{"compound": "c-In2O3", "system": "point defect Se_O, spin-polarized, total moment 1 μB at charge state +1 and 0 μB at charge state 0", "method": "HISS", "remark": "one charge is never the lowest (negative U); this method missed its lab check", "charge-state transition level (+/0) referenced to the VBM [eV]": 1.74, "donor ionization energy (+/0) [eV]": 1.81}
{"compound": "cristobalite-like GeSe2", "space_group": "I-42d", "system": "point defect Bi_Se", "method": "r2SCAN+rVV10 with HSE06 band edges", "remark": "spin-orbit coupling matters here, and is left out; this method missed its lab check", "charge-state transition level (+/0) referenced to the VBM [eV]": 1.04, "donor ionization energy (+/0) [eV]": 1.34, "acceptor ionization energy (0/-) [eV]": 1.65, "charge-state transition level (0/-) under the CBM [eV]": 0.72}
{"compound": "beta-Si3N4", "system": "P_Si-V_N complex, at the N site with 3 Si neighbors (average distance 1.74 Å), spin moment 0 μB in the -2 charge state and 1 μB in the -3 charge state", "method": "DD-r2SCAN", "remark": "it has rearranged away from the named sites", "charge-state transition level (2-/3-) referenced to the VBM [eV]": 4.43, "charge-state transition level (2-/3-) under the CBM [eV]": 2.52}
{"compound": "interstitial H inside the layer in free-standing monolayer 1T-HfSe2", "method": "HSE06", "remark": "a shallow level, mostly set by the cell's size; depends on the cell's size; the same atoms are lower as another defect; such values missed their lab check", "acceptor ionization energy (0/-) [eV]": 0.20, "charge-state transition level (0/-) under the CBM [eV]": 1.16, "position of the 0/-1 defect transition level relative to E_vac [eV]": -5.94}
{"compound": "monoclinic HfO2", "system": "Ca_Hf-Ti_Hf complex, global-minimum configuration found for each charge state", "method": "DD-r2SCAN", "remark": "the pair may not be bound; its two charges lie on unlike sites or axes; not checked against measurements", "charge-state transition level (2-/3-) referenced to the VBM [eV]": 4.75, "pressure dependence of the (-2/-3) level above EV, d(ET − EV)/dP [meV/GPa]": 28, "pressure derivative of the (-2/-3) level depth below the conduction-band minimum [meV/GPa]": -20}
{"compound": "wurtzite GaN", "space_group": "P63mc", "system": "Sc on Ga's site next to interstitial F, net spin 0 μB at charge +1 and 1 μB at charge 0", "method": "DD-r2SCAN", "remark": "the same atoms are lower as another defect; one charge is never the lowest (negative U)", "charge-state transition level (+/0) referenced to the VBM [eV]": 0.65, "donor ionization energy (+/0) [eV]": 3.04}
{"compound": "O2 at an tellurium site in freestanding monolayer 2H-MoTe2", "method": "dielectric-dependent range-separated hybrid r2SCAN", "remark": "a charge is only barely stable; such values missed their lab check", "charge-state transition level (+/0) referenced to the VBM [eV]": 0.10, "donor ionization energy (+/0) [eV]": 1.80, "position of the +1/0 defect transition level relative to E_vac [eV]": -5.30}
{"compound": "ferroelectric orthorhombic ZrO2", "system": "point defect Co_i", "method": "HSE06", "remark": "a lower state may be missing; less sure for a partly filled d or f shell; a charge may not be stable; the host's gap may be too narrow; this method missed its lab check", "charge-state transition level (2-/3-) referenced to the VBM [eV]": 5.26, "charge-state transition level (2-/3-) under the CBM [eV]": 0.27}
{"compound": "GaAs", "system": "Se_As-V_Ga complex, global-minimum configuration found for each charge state", "method": "DD-r2SCAN", "remark": "the spin is unsure", "acceptor ionization energy (0/-) [eV]": 0.29, "pressure dependence of the (0/-1) level above EV, d(ET − EV)/dP [meV/GPa]": -6, "pressure derivative of the (0/-1) level depth below the conduction-band minimum [meV/GPa]": 120}
{"compound": "CuAu-ordered GaAlAs2", "space_group": "P-4m2", "system": "point defect Ir_Ga, alloy with an ordered atomic arrangement", "method": "DD-RSH-CAM", "remark": "spin-orbit coupling matters here, and is left out; less sure for a partly filled d or f shell; a charge may not be stable", "charge-state transition level (2+/+) referenced to the VBM [eV]": 0.24, "charge-state transition level (2+/+) under the CBM [eV]": 1.78, "charge-state transition level (-/2-) referenced to the VBM [eV]": 1.94, "charge-state transition level (-/2-) under the CBM [eV]": 0.08}
{"compound": "AlN", "system": "Ga_Al-N_i complex, global-minimum configuration found for each charge state", "method": "DD-r2SCAN", "remark": "not checked against measurements", "charge-state transition level (2+/+) referenced to the VBM [eV]": 0.95, "pressure dependence of the (+2/+1) level above EV, d(ET − EV)/dP [meV/GPa]": -5, "pressure derivative of the (+2/+1) level depth below the conduction-band minimum [meV/GPa]": 49}
{"compound": "monoclinic Ga2O3", "system": "Ge_Ga-N_O complex, global-minimum configuration found for each charge state", "method": "DD-r2SCAN", "remark": "the pair may not be bound; its two charges lie on unlike sites or axes; not checked against measurements", "charge-state transition level (2+/+) referenced to the VBM [eV]": 1.41, "pressure dependence of the (+2/+1) level above EV, d(ET − EV)/dP [meV/GPa]": -4, "pressure derivative of the (+2/+1) level depth below the conduction-band minimum [meV/GPa]": 49}
{"compound": "cubic Y2O3", "space_group": "Ia-3", "system": "F_O-Hf_Y complex, global-minimum configuration found for each charge state", "method": "DD-r2SCAN", "remark": "not checked against measurements", "acceptor ionization energy (0/-) [eV]": 6.26, "pressure dependence of the (0/-1) level above EV, d(ET − EV)/dP [meV/GPa]": 35, "pressure derivative of the (0/-1) level depth below the conduction-band minimum [meV/GPa]": -6}
{"compound": "YAG (Y3Al5O12)", "space_group": "Ia-3d", "system": "Cr on Al's site, on the 16a site with 6 O neighbours at a mean 1.92 Å", "method": "HSE06", "remark": "less sure for a partly filled d or f shell; a charge may not be stable; the host's gap may be too narrow; this method missed its lab check", "charge-state transition level (2+/+) referenced to the VBM [eV]": 0.20, "charge-state transition level (2+/+) under the CBM [eV]": 6.09}
{"compound": "zinc-blende GaP", "space_group": "F-43m", "system": "Cd on Ga's site next to Cd on Ga's site, in its lowest form at each charge", "method": "DD-r2SCAN", "remark": "the pair may not be bound; not checked against measurements", "charge-state transition level (-/2-) referenced to the VBM [eV]": 0.66, "pressure dependence of the (-1/-2) level above EV, d(ET − EV)/dP [meV/GPa]": 6, "pressure derivative of the (-1/-2) level depth below the conduction-band minimum [meV/GPa]": -23}
{"compound": "MgAl2O4 spinel", "space_group": "Fd-3m", "system": "W on Mg's site", "method": "HSE06", "remark": "spin-orbit coupling matters here, and is left out; less sure for a partly filled d or f shell; the host's gap may be too narrow", "charge-state transition level (+/0) referenced to the VBM [eV]": 5.42, "donor ionization energy (+/0) [eV]": 1.76, "charge-state transition level (0/2-) referenced to the VBM [eV]": 6.43, "charge-state transition level (0/2-) under the CBM [eV]": 0.75}
{"compound": "extra Ni atom in amorphous SiOₓ with x = 1.75", "system": "mean over the most stable site of each cell", "method": "r²SCAN", "remark": "not checked against measurements; the glass is a bond-switching model; charge or spin leaves the guest in some cells; an electronic state is unsure; inside a band", "charge-state transition level (3+/2+) referenced to the VBM [eV]": -0.93}
{"compound": "rhombohedral LaAlO3", "space_group": "R-3c", "system": "N_O-Si_Al complex, global-minimum configuration found for each charge state", "method": "DD-r2SCAN", "remark": "not checked against measurements", "charge-state transition level (+/0) referenced to the VBM [eV]": 2.28}
{"compound": "rutile SnO2", "space_group": "P42/mnm", "system": "Ru on Sn's site, net spin 3 μB at charge +1 and 2 μB at charge 0", "method": "HSE06", "charge-state transition level (+/0) referenced to the VBM [eV]": 1.36, "donor ionization energy (+/0) [eV]": 1.50}
{"compound": "InGaZnO4", "space_group": "P2/m", "system": "Hf_In-O_i complex, ordered cation arrangement, at the In site with 6 O nearest neighbours, mean distance 2.19 Å, net magnetization 1 μB in charge state 0 and 0 μB in charge state -1", "method": "HSE06", "remark": "one charge is never the lowest (negative U)", "acceptor ionization energy (0/-) [eV]": 2.31, "charge-state transition level (0/-) under the CBM [eV]": 0.71}
{"compound": "Cu2O", "space_group": "Pn-3m", "system": "Cl_O-Cl_O complex, global-minimum configuration found for each charge state", "method": "DD-r2SCAN", "remark": "not checked against measurements", "acceptor ionization energy (0/-) [eV]": 1.11, "pressure dependence of the (0/-1) level above EV, d(ET − EV)/dP [meV/GPa]": -2, "pressure derivative of the (0/-1) level depth below the conduction-band minimum [meV/GPa]": 23}
{"compound": "sapphire (Al2O3)", "system": "Mg_Al-N_O complex, global-minimum configuration found for each charge state", "method": "HSE06", "remark": "not checked against measurements", "charge-state transition level (+/0) referenced to the VBM [eV]": 1.62, "pressure dependence of the (+1/0) level above EV, d(ET − EV)/dP [meV/GPa]": -8, "pressure derivative of the (+1/0) level depth below the conduction-band minimum [meV/GPa]": 59}
{"compound": "rutile MgF2", "space_group": "P42/mnm", "system": "point defect Ni_i", "method": "r2SCAN with HSE06 band edges", "remark": "a lower state may be missing; less sure for a partly filled d or f shell; the host's gap may be too narrow", "charge-state transition level (+/0) referenced to the VBM [eV]": 7.11, "donor ionization energy (+/0) [eV]": 2.36, "acceptor ionization energy (0/-) [eV]": 8.92, "charge-state transition level (0/-) under the CBM [eV]": 0.55}
{"compound": "ScAl7N8", "space_group": "Cm", "system": "point defect Ag_Al, atomically ordered alloy, substitution at the 2a Wyckoff site, 4 neighbouring N atoms, average site–N distance 1.91 Å", "method": "r2SCAN with HSE06 band edges", "remark": "less sure for a partly filled d or f shell; may be too deep; the host's gap may be too narrow", "charge-state transition level (+/0) referenced to the VBM [eV]": 1.06, "donor ionization energy (+/0) [eV]": 4.29}
{"compound": "wurtzite BeO", "space_group": "P63mc", "system": "point defect Ce_Be", "method": "HSE06", "remark": "less sure for a partly filled d or f shell; the host's gap may be too narrow; not checked against measurements", "charge-state transition level (-/2-) referenced to the VBM [eV]": 8.47, "charge-state transition level (-/2-) under the CBM [eV]": 1.10, "charge-state transition level (2-/3-) referenced to the VBM [eV]": 8.83, "charge-state transition level (2-/3-) under the CBM [eV]": 0.74}
{"compound": "CdTe", "system": "point defect Zn_i", "method": "G0W0 from r2SCAN + r2SCAN+rVV10 relaxation energies", "remark": "a lower state may be missing; spin-orbit coupling matters here, and is left out; not converged with the cell's size; not checked against measurements", "charge-state transition level (2+/0) referenced to the VBM [eV]": 1.37}
{"compound": "cubic CeO2", "system": "point defect Re_Ce", "method": "r2SCAN with HSE06 band edges", "remark": "spin-orbit coupling matters here, and is left out; less sure for a partly filled d or f shell; r2SCAN misplaces the host's 4f levels; the host's gap may be too narrow", "charge-state transition level (3+/2+) referenced to the VBM [eV]": 2.12, "charge-state transition level (3+/2+) under the CBM [eV]": 1.51, "charge-state transition level (2+/+) referenced to the VBM [eV]": 2.39, "charge-state transition level (2+/+) under the CBM [eV]": 1.23}
{"compound": "GaAlSb2", "space_group": "P-4m2", "system": "point defect Si_i, alloy with an ordered atomic arrangement", "method": "r2SCAN+rVV10 with HSE06 band edges", "remark": "a lower state may be missing; spin-orbit coupling matters here, and is left out", "charge-state transition level (2+/0) referenced to the VBM [eV]": 0.65, "charge-state transition level (2+/0) under the CBM [eV]": 0.44, "acceptor ionization energy (0/-) [eV]": 0.96, "charge-state transition level (0/-) under the CBM [eV]": 0.13}
{"compound": "diamond cubic Si", "space_group": "Fd-3m", "system": "Sb on Si's site next to interstitial C, in its lowest form at each charge", "method": "HSE06", "acceptor ionization energy (0/-) [eV]": 1.04, "pressure dependence of the (0/-1) level above EV, d(ET − EV)/dP [meV/GPa]": -14, "pressure derivative of the (0/-1) level depth below the conduction-band minimum [meV/GPa]": -4}
{"compound": "BiSbTe3", "space_group": "P2/m", "system": "point defect Ru_i, alloy with an ordered atomic arrangement", "method": "DD-RSH-CAM", "remark": "an unsure finite-size correction; a lower state may be missing; spin-orbit coupling matters here, and is left out; a less sure level; less sure for a partly filled d or f shell; a charge may not be stable; this method missed its lab check", "charge-state transition level (2+/+) referenced to the VBM [eV]": 0.21, "charge-state transition level (2+/+) under the CBM [eV]": 0.26, "charge-state transition level (+/0) referenced to the VBM [eV]": 0.22, "donor ionization energy (+/0) [eV]": 0.25}
{"compound": "2H-WS2", "system": "point defect N_S, spin-polarized, total moment 1 μB at charge state 0 and 0 μB at charge state -1", "method": "DD-r2SCAN", "remark": "depends on the cell's size", "acceptor ionization energy (0/-) [eV]": 0.24, "charge-state transition level (0/-) under the CBM [eV]": 1.27}
{"compound": "alpha-GeSe", "space_group": "Pnma", "system": "point defect Cu_Ge", "method": "HSE06", "remark": "may be too deep; less sure for a partly filled d or f shell; this method missed its lab check", "acceptor ionization energy (0/-) [eV]": 0.09}